compound, symmetry, theory, result
C12H10Cl2HgN2, "P-1, #2", r2SCAN+rVV10, me* 2.30 m_0
Ga12La4Rh, "Im-3m, #229", DFT (r2SCAN), EFG tensor eigenvalue Vzz for La 5.61 ×10²¹ V/m²; quadrupole asymmetry parameter for lanthanum 0.00; La quadrupolar coupling magnitude 27.9 MHz; highest La NQR frequency 5.98 MHz; EFG tensor eigenvalue Vzz for Rh 0.00 ×10²¹ V/m²